Computed values

Formula & Symmetry & Method & Bulk modulus B0 [GPa] \\
\hline
Ti₄Mo₂C₃P₃ & C2/c & r2SCAN meta-GGA & 215 \\
Sc₃Ru₃Ge₂As & P-62m & r2SCAN meta-GGA & 162 \\
orthorhombic CsAlH₄ & - & r2SCAN meta-GGA & 10 \\
Ba₂LaAg₅S₆ & C2/m & r2SCAN meta-GGA & 55 \\
Y₃RuIn₃Sn₂ & P-62m & r2SCAN meta-GGA & 75 \\
Sm(NH2SO3)3·H2O & P-1 & r²SCAN+rVV10 & 32 \\
TaTe₄ & P4/ncc & r²SCAN+rVV10 & 43 \\
C3H5Cl3MnN2 & C2/c & r²SCAN+rVV10 & 18 \\
Sn6SiO8 & F-43m & r2SCAN meta-GGA & 42 \\
Y10Bi3Sb3 & P-62m & r²SCAN+rVV10 & 68 \\
antiperovskite Ca₃AuN & - & r2SCAN meta-GGA & 60 \\
YMg₂Cu₄ & I4/mmm & r2SCAN meta-GGA & 83 \\
B2 TiRu & Pm-3m & r2SCAN meta-GGA & 231 \\
RhPt₂Au & R-3m & r2SCAN meta-GGA & 214 \\
Ni₃Cu₃Zn₂ & Pmmm & r2SCAN meta-GGA & 174 \\
ScZrCuZn & F-43m & r2SCAN meta-GGA & 102 \\